| crystal | case | functional | remark | ²H QCC (C_Q) [MHz] | asymmetry parameter η of the electric field gradient tensor |
|---|---|---|---|---|---|
| amorphous In-Ga oxide (In:Ga = 1:1) | H atom (of a hydroxyl; nearest O at 0.971 and 2.14 Å; its O has Ga at 2.03 Å (which has 5 O), Ga at 2.10 Å (5 O), In at 2.31 Å (6 O)) at interstitial H (charge +1; as a hydroxyl; nearest metals Ga at 2.5 Å, In at 2.6 Å, Ga at 2.6 Å, Ga at 2.7 Å and In at 2.8 Å) | HSE06 on r2SCAN geometries | such values missed their lab check, which had only other elements; a learned potential made the glass; includes a lasting rearrangement of the glass | 0.276 | 0.04 |